Ta2Nb2Mn (#139); DFT (r2SCAN); volume: 16.4 Å³/atom